First-principles data

Compound  System  Functional  Remark  C_Q(¹⁷O) [MHz]
a-InGaZnO4 (low density, 5.24 g/cc)  O atom (bonded to 2 In and 2 Zn; 3.70 Å from the defect) at an O vacancy holding two H (charge +2; as one H on metal and a hydroxyl; the missing O was bonded to 2 In and 2 Zn; nearest metals In at 2.0 Å, In at 2.2 Å, Zn at 2.2 Å, Zn at 2.3 Å and Ga at 3.4 Å)  HSE06 on r²SCAN geometries  such values missed their lab check; a learned potential made the glass  2.71